First-principles data

With r2SCAN+SOC, we obtain for Cu1 Ga2 Sr1 Zn1 (I-4m2, No. 119) a theoretical energy band gap of 0.00 eV.
Calculations on ordered GaSe<sub>0.5</sub>S<sub>0.5</sub> (R3m, No. 160) (+0.5% [1-100] uniaxial strain) with HSE06+D3(BJ) yield a theoretical energy band gap of 1.82 eV.
With HSE06, we obtain for Pb4SSe2Te (P2/m) (-1.6% biaxial strain in the (001) plane) a theoretical energy band gap of 0.41 eV.
Calculations on Sr3PbO4 (Amm2) with LDA yield a theoretical energy band gap of 1.87 eV.